PBEsol run on InScMo2O8 in P-3m1, no. 164 finished: computed minimum direct band gap = 2.733 eV
TPSSh run on ZrRhBi in F-43m, no. 216 finished: computed minimum direct band gap = 1.670 eV